First-principles data

| Compound | Case | Method | Length of the shortest Li–Ga bond at the defect center in a supercell of 64 lattice sites with single-k-point sampling [angstrom] | Total spin moment m_spin [μB] |
|---|---|---|---|---|
| zinc-blende GaAs | complex of a lithium interstitial defect and a gallium antisite on the arsenic site, charge -1, C3v symmetry | DFT-r2SCAN | 2.437 | 0 |